{"formula": "K4CaI6", "sg": "R-3c", "xc": "r2SCAN", "E_form [eV/atom]": -1.74}